Computed values

Crystal, Space group, System, experiment, Method, Calculated direct band gap [eV]
AlBN2, "Pm, No. 6", under an applied pressure of 10 GPa, -, HSE06, 4.439
LiCNS, "R3m, No. 160", -, -, rev-vdW-DF2, 4.730
rocksalt calcium oxide, -, +1.6% biaxial strain parallel to (111), "unstrained CaO (NaCl structure, Fm-3m): smallest direct gap = 6.88 eV (2 K, at X)", r²SCAN, 4.539
alpha-mercury sulfide, -, -4.5% biaxial strain parallel to (10-10), "unstrained HgS (hexagonal, P3121): band gap = 2.0 eV (300 K)", DD-r2SCANH, 2.148
NaInRuH6, P312, -, -, DD-PBE0, 3.841
InGaZnO4 (IGZO), "R3m, No. 160", under an applied pressure of 4 GPa, InGaZnO4 (R-3m) at ambient pressure: band gap = 3.5 eV (single crystal), TASK, 2.744
InGaAl2P4, P-42m, -, -, WC, 1.506
ZnHgTi2O6, R3, "+2.4% uniaxial strain along [0001], other dimensions held", -, HSEsol, 3.849